Computed values

With RPBE//r2SCAN+rVV10, we obtain for the etch step (*Si)Si(OH)3 + H2O(g) + NH3(g) → *SiH + NH3(g) + Si(OH)4(g) (H2O breaking the last Si-Si back bond, with NH3 as the proton's relay; once the site has reacted with 2 H2O) on (111)-oriented silicon in which every top surface atom carries one H atom (lateral cell size: 1.15 nm²) (remark: r2SCAN+rVV10 missed its lab check on barriers; a higher saddle may lie on the way) an activation barrier (from the adsorbed state) of 1.17 eV and a transition-state energy (relative to the separated reactants) of 0.67 eV. With HSE06-D3(BJ)//r2SCAN+rVV10, we obtain for the etch step *AlF2 + HCl(g) → *AlF2-Cl + H (on 1 O) (HCl splitting its H-Cl bond) on amorphous Al2O3 with 7.2 F per nm² (at a site with one Al that starts bonded to F at 1.65, F at 1.72, O at 1.79 and O at 1.82 Å, 1.11 nm² cell) (remark: not checked against measurements; one patch of a glass that a learned potential made; one site of one small amorphous model; the surface is metastable, as it has a lower form) an activation barrier (from the adsorbed state) of 0.88 eV, a transition-state energy (relative to the separated reactants) of 0.21 eV and a reverse barrier of 0.44 eV.